First-principles data

Formula; Space group; Case; Method; Remark; Formation energy E_f [eV]
Al₄AsSb₃; Cm; neutral Sb antisite on the As site, 32-atom cell, from the pure elements; LDA; doubtful: it includes the strain energy of another functional's geometry; 0.36